Simulation summary

- TiNb3Ga4 in Pmm2: DFT-HSE06 near-Fermi-level density of states (DOS, window half-width ≈ 0.2 eV) 0.311 states/eV per atom
- FePd4Ni4 in C2/m, under biaxial strain of +2% in the (100) plane: DFT-HSE06 (remark: doubtful: the cells may be in different spin or electronic states, so their differences needn't come from the stated change) near-Fermi-level density of states (DOS, window half-width ≈ 0.2 eV) 0.284 states/eV per atom, spin polarisation of the electronic states near the Fermi level -43.51 %, highest spin moment of any atom 3.606 μ_B
- Pd2Se in P63/mmc: N12-SX near-Fermi-level density of states (DOS, window half-width ≈ 0.2 eV) 0.407 states/eV per atom
- TiNb4 in C2/m: vdW-DF2 near-Fermi-level density of states (DOS, window half-width ≈ 0.2 eV) 1.634 states/eV per atom
- YInCu2O2Se2 in P4mm: SCAN+rVV10 near-Fermi-level density of states (DOS, window half-width ≈ 0.2 eV) 0.197 states/eV per atom
- FeSc2Si2 in P4/mbm: DFT-PBEsol near-Fermi-level density of states (DOS, window half-width ≈ 0.2 eV) 0.713 states/eV per atom, spin polarisation of the electronic states near the Fermi level -10.09 %, highest spin moment of any atom 1.225 μ_B
- Ta2NbW2Mo4 in C2/m: BLYP near-Fermi-level density of states (DOS, window half-width ≈ 0.2 eV) 0.474 states/eV per atom
- MgInSnPb in P4mm: DFT-PBEsol near-Fermi-level density of states (DOS, window half-width ≈ 0.2 eV) 0.420 states/eV per atom, G_VRH 11.46 GPa, aggregate Young's modulus Y (VRH) 31.72 GPa, elastic tensor component C11 67.88 GPa, elastic tensor component C12 35.17 GPa, elastic tensor component C13 37.52 GPa
- CrP2Se6 in R3, +3% equibiaxial strain in (0001), other strain components zero: GAM near-Fermi-level density of states (DOS, window half-width ≈ 0.2 eV) 0.536 states/eV per atom, spin polarisation of the electronic states near the Fermi level 89.04 %, highest spin moment of any atom 3.084 μ_B
- Zr4Al in I4/mmm: DFT-r2SCAN near-Fermi-level density of states (DOS, window half-width ≈ 0.2 eV) 1.090 states/eV per atom
- SnZn4Se5 in I4/mmm, at a pressure of 10 GPa: DFT-HSE06 near-Fermi-level density of states (DOS, window half-width ≈ 0.2 eV) 0.145 states/eV per atom
- L12 TiAl3 in Pm-3m, -1% uniaxial strain along [110]: mBEEF near-Fermi-level density of states (DOS, window half-width ≈ 0.2 eV) 0.541 states/eV per atom, average Fermi velocity 5.392 10⁵ m/s, energy relative to the unstrained structure 2.483 meV per atom, σ_uniaxial (tensile > 0) -1.944 GPa
- SnMoS2Se2 in Pm, at a pressure of 4 GPa: r²SCAN+SOC (remark: doubtful: the average over energy may be far from the value at the Fermi level itself, and can even change the other way) near-Fermi-level density of states (DOS, window half-width ≈ 0.2 eV) 0.340 states/eV per atom
- Cu2S3 in R-3m: rMS-RPBEl near-Fermi-level density of states (DOS, window half-width ≈ 0.2 eV) 0.583 states/eV per atom
- InN in P-6m2: DFT-r2SCAN near-Fermi-level density of states (DOS, window half-width ≈ 0.2 eV) 0.104 states/eV per atom
- TiNbNi2Cu2 in P-3m1: DFT-PBEsol near-Fermi-level density of states (DOS, window half-width ≈ 0.2 eV) 0.971 states/eV per atom